Task: estimate the optPBE-vdW result for LaIrCo2 [R-3m, no. 166] (at the lattice parameters of LaFeCo2).
Answer: density of states within about 0.2 eV of the Fermi level 1.136 states/eV per atom, mean Fermi velocity 2.090 10⁵ m/s, spin polarisation near the Fermi level -59.93 % and largest spin moment on one atom 0.795 μB